VMnIr2 (P4/mmm); DFT-PBEsol (remark: doubtful); lowest optical phonon at the zone centre (negative if imaginary) 112.7 cm⁻¹